Computed values

Compound	Symmetry	System	Method	Result
Ti3Al	P63/mmc	-2.25% biaxial strain in the (0001) plane, other dimensions held	r2SCAN	min. optical phonon freq. at Γ (imag. as negative) 159.5 cm⁻¹
strontium ruthenium tin oxide Sr2RuSnO6	I4/m	+1.6% strain along the [001] axis, no transverse cell relaxation	SevenNet-0 (machine-learned potential)	strain-induced change in total energy 2.522 meV atom⁻¹; σ (uniaxial, tension positive) 3.680 GPa